{"formula": "AuCdGe8 (gold cadmium germanide)", "sg": "No. 65", "xc": "PET-OMat-S (machine-learned potential)", "lowest optical phonon at the zone centre (negative if imaginary) [cm⁻¹]": 45.27}
{"formula": "In2GaAl3N6", "sg": "Cm", "xc": "PET-MAD-S 1.6 (machine-learned potential)", "lowest optical phonon at the zone centre (negative if imaginary) [cm⁻¹]": 99.01}